DFT results

Task: estimate the HSE06 hybrid DFT result for As4Ca2In2Sr (C2/m, No. 12).
Answer: avg. distance from Sr to its 5 NNs 3.175 Å and avg. distance from Ca to its 5 NNs 3.014 Å